Computed values

With RPBE on rescaled r2SCAN geometries, we obtain for a neutral Cu vacancy in CuAl2 in I4/mcm (removed Cu referred to the pure element) (remark: not checked against measurements) a defect formation energy of 1.02 eV.
Calculations on a neutral C vacancy in VC in Fm-3m (removed C referred to the pure element) with RPBE on rescaled r2SCAN geometries (remark: not checked against measurements; run without spin, though r2SCAN would give the crystal moments) yield a defect formation energy of -0.76 eV.
With r2SCAN+rVV10 on rescaled r2SCAN geometries, we obtain for a neutral carbon vacancy (Vac_{C}) in V2AlC in P6_3/mmc, no. 194 (μ_C taken from the elemental phase) (remark: not checked against measurements) a defect formation energy of 2.71 eV.